DFT results

[r²SCAN] Ti2ZnGa3 (Cmmm), (010) surface: WF = 4.19 eV